DFT results

1. Hf₇Ta₅N₁₈ (space group P3): DFT (r2SCAN) density 10.97 g/cm3, energy relative to the most stable decomposition products 97 meV/atom, cohesive energy Ec 7.18 eV atom⁻¹, total DOS at the Fermi energy 0.36 per eV per atom
2. TiPd3 (space group I4/mmm): DFT (r2SCAN) density 10.27 g/cm3, energy relative to the most stable decomposition products 42 meV/atom, cohesive energy Ec 4.86 eV atom⁻¹, total DOS at the Fermi energy 0.44 per eV per atom
3. Ti₈Ir₄PtAu₃Zn₂ (space group Amm2): DFT (r2SCAN) density 12.11 g/cm3, energy relative to the most stable decomposition products 68 meV/atom, cohesive energy Ec 5.38 eV atom⁻¹, total DOS at the Fermi energy 0.62 per eV per atom
4. ZrNbBi (space group I4/mmm): r2SCAN+rVV10 density 9.80 g/cm3, energy relative to the most stable decomposition products 42 meV/atom, cohesive energy Ec 5.40 eV atom⁻¹, total DOS at the Fermi energy 0.53 per eV per atom
5. NbBBi (space group Cmcm): DFT (r2SCAN) density 9.40 g/cm3, energy relative to the most stable decomposition products 251 meV/atom, cohesive energy Ec 5.28 eV atom⁻¹, total DOS at the Fermi energy 0.54 per eV per atom
6. KMo₂(PO₄)₃ (space group Pbcn): r2SCAN+U density 3.58 g/cm3, energy relative to the most stable decomposition products 59 meV/atom
7. MnGa15As15Se (space group R3m): DFT (r2SCAN) density 5.21 g/cm3, energy relative to the most stable decomposition products 26 meV/atom, cohesive energy Ec 3.31 eV atom⁻¹
8. K₂F (space group P6₃/mmc): DFT (r2SCAN) density 1.68 g/cm3, energy relative to the most stable decomposition products 139 meV/atom, cohesive energy Ec 2.67 eV atom⁻¹, total DOS at the Fermi energy 0.22 per eV per atom
9. Y₇Sc₄AlN₁₂ (space group Pm): r2SCANh density 5.24 g/cm3, energy relative to the most stable decomposition products 139 meV/atom
10. ZrO(SeO₃) (space group Pnma): r2SCAN+rVV10 density 4.38 g/cm3, energy relative to the most stable decomposition products 18 meV/atom, cohesive energy Ec 5.64 eV atom⁻¹
11. scandium oxide fluoride (ScOF) (space group C2/m): r2SCAN+rVV10 density 3.11 g/cm3, energy relative to the most stable decomposition products 116 meV/atom, cohesive energy Ec 6.66 eV atom⁻¹
12. AgTiF₇ (space group P2/c): r2SCAN+rVV10 density 3.62 g/cm3, energy relative to the most stable decomposition products 49 meV/atom, cohesive energy Ec 4.09 eV atom⁻¹